*CH3CH2I → *CH3CHI + *H on Ir(111) predosed with fluorine to 11.6 atoms nm⁻², slab area 1.03 × 10⁻¹⁴ cm² per cell; harmonic transition-state theory on RPBE//rev-vdW-DF2 (remark: any barrier to entering the layer is left out); log10 of the reactive uptake coefficient at 300 °C, excluding site blocking by the layer: -5.3
AlI3(ad) → AlI2(ad) + I(ad) on Al/Sc-terminated Al3Sc(111) precovered with 8.6 × 10¹⁴ Cl atoms/cm², slab area 1.16 × 10⁻¹⁴ cm² per cell; harmonic transition-state theory on RPBE//rev-vdW-DF2 (remark: the saddle has no imaginary mode on a rigid slab; any barrier to entering the layer is left out; may be too fast, as any rise to the separated fragments isn't counted); log10 of the reactive uptake coefficient at 300 °C, excluding site blocking by the layer: -23.9
reaction SiH2I2* → SiHI2* + H* on Si-terminated IrSi(011) (axes b < a < c) precovered with 2.5 CH2CHCH2 per nm², slab area 1.57 × 10⁻¹⁴ cm² per cell; harmonic transition-state theory on optB88-vdW//rev-vdW-DF2 (remark: the same calculation in rev-vdW-DF2 missed its lab check on clean surfaces' barriers); log10 of the reactive uptake coefficient at 300 °C, excluding site blocking by the layer: -2.2
decomposition of surface-bound MoO2I2 to surface-bound MoO2I and I on Mo(321) already carrying 5.4 I adatoms per nm², slab area 1.11 × 10⁻¹⁴ cm² per cell; harmonic transition-state theory on RPBE//rev-vdW-DF2 (remark: the saddle has no imaginary mode on a rigid slab; the layer rearranges into a higher form than its reference, and a lower one may exist; may be too fast, as any rise to the separated fragments isn't counted); log10 of the reactive uptake coefficient at 300 °C, excluding site blocking by the layer: -10.4